DFT results

In2GaAlSb4 (R3m); AK13; electron band mass: 0.05 m_e
BaCo2Ge2 (I4/mmm, #139); HSEsol; calculated energy band gap: 0.00 eV
ClSe2 (C2/m, #12); HSE06+D3(BJ); calculated min. direct gap: 1.920 eV
Ga2S2Te (I41md, #109); WC; ΔHf: -0.56 eV per atom
STiY (P4/nmm, #129); r2SCAN meta-GGA; crystallographic density Dx: 4.494 g/cm³; ⟨dNN⟩: 2.617 Å; a-axis length: 3.800 Å; c: 8.639 Å; average nearest-neighbor distance at the 6-coordinate S site: 2.719 Å
CaTaO3 (R3c); r2SCAN meta-GGA; ΔHf: -3.06 eV per atom
Zr3HfCN3 (I4mm); SG4; calculated energy band gap: 0.00 eV
H6IrKPb (P3m1, #156); DFT (PBEsol); stiffness matrix element C33: 18.59 GPa; stiffness matrix element C44: 4.28 GPa; polycrystalline Poisson's ratio ν (Hill average): 0.286; polycrystalline longitudinal sound velocity: 2.207 km s⁻¹; polycrystalline shear wave velocity: 1.208 km s⁻¹; θD^el: 171.3 K